[r²SCAN+rVV10] H/Si(111) at a coverage of one H on every top-layer Si atom, etch step (*Si)SiH3 + HF(g) + H2O(g) → *SiH + H2O(g) + SiH3F(g) (HF breaking the last Si-Si back bond, with H2O as the proton's relay), A_cell = 1.15 nm² (remark: this method missed its lab check on barriers): barrier height ΔE‡ above the adsorbed pre-reaction complex = 1.26 eV, ΔE‡ measured from the separated reactants = 0.55 eV, energy barrier for the back reaction from the adsorbed product complex = 1.90 eV
[r²SCAN+rVV10] amorphous HfO2 with 6.7 OH per 100 Å² of surface, reaction O-H* + MoCl5 → O-MoCl4* + HCl, in-plane cell area 1.19 nm² (remark: this method missed its lab check on barriers; includes a rearrangement of the surface; one patch of a glass that a learned potential made; the saddle may be that of another motion): barrier height measured from the adsorbed state = 0.99 eV
[ωB97M-V//r²SCAN+rVV10] amorphous SiO2 with 4.1 OH per nm², reaction O-H* + RuCpEt(CO)2 → O-Ru(C5H5)(CO)2* + C2H6 (RuCpEt(CO)2 = dicarbonyl(cyclopentadienyl)(ethyl)ruthenium), 1.45 nm² cell (remark: r2SCAN+rVV10 missed its lab check on barriers; an approximate top, which may be no true saddle; one patch of a glass that a learned potential made; the slab has a lower form): barrier height measured from the adsorbed state = 1.09 eV, transition-state energy referenced to the reactants at infinite separation = 0.06 eV
[HSE06-D3(BJ)//r²SCAN+rVV10] amorphous MoO3 with 4.1 OH per nm² (a model of molybdenum's native oxide), reaction O-H* + MoO2Br2 → O-MoOBr2(OH)*, 1.46 nm² cell (remark: r2SCAN+rVV10 missed its lab check on barriers; from a constrained structure, not a true saddle; one patch of a glass that a learned potential made): barrier height measured from the adsorbed state = 0.66 eV, transition-state energy referenced to the reactants at infinite separation = -0.17 eV
[ωB97M-V//r²SCAN+rVV10] otherwise H-passivated 4H-SiC(0001) surface with bilayer-high steps, reaction PH3(g) → PH2* + H* (dissociative adsorption) at two neighbouring atoms of a step's edge (bare C and bare C), in-plane supercell area 2.62 nm² (remark: r2SCAN+rVV10 missed its lab check on barriers; a spin crossing wasn't calculated): ΔE‡ (from the adsorbed state) = 0.23 eV, apparent barrier referenced to separated reactants = -1.56 eV, barrier for the reverse reaction = 2.37 eV
[rev-vdW-DF2//r²SCAN+rVV10] β-Si3N4(0001) with 6.0 OH and 6.0 NH per nm², etch step (*N)2(*NH)SiF + H2O(g) → (*N)2SiF(OH)···*NH2 (H2O adding across the Si-N back bond (to *NH)), 1.50 nm² cell (remark: r2SCAN+rVV10 missed its lab check on barriers; the surface is metastable, as it has a lower form): barrier height ΔE‡ above the adsorbed pre-reaction complex = 1.78 eV, ΔE‡ measured from the separated reactants = 1.24 eV, reverse activation barrier = 0.68 eV
[HSE06-D3(BJ)//r²SCAN+rVV10] hydroxylated α-Al2O3 substrate, (0001) face, bridging OH site density 15.3 nm⁻², reaction O-SiMe3* + NH3 → O-H* + SiMe3(NH2) (inhibitor's displacement; following O-H* + SiMe3(NMe2) → O-SiMe3* + HNMe2; the grafted Si is bonded to one O of the surface), in-plane supercell area 1.37 nm² (remark: not checked against measurements): ΔE‡ (from the adsorbed state) = 2.26 eV, apparent barrier referenced to separated reactants = 1.77 eV, reverse barrier height with respect to the products in their adsorbed state = 1.94 eV
[optB88-vdW//r²SCAN+rVV10] TiN(111) with NH adsorbed at full coverage in the would-be N positions of the next layer, reaction N-H* + MoO2Cl2 → N-MoOCl2(OH)*, in-plane cell area 0.93 nm² (remark: r2SCAN+rVV10 missed its lab check on barriers; crowded by its periodic images; the adsorbed molecule is an ion): barrier height measured from the adsorbed state = 0.82 eV